Simulation summary

crystal	space group	case	functional	minimum distance between the two vanadium atoms [angstrom]
VIn15	#71	near configuration	DFT-r2SCAN	3.562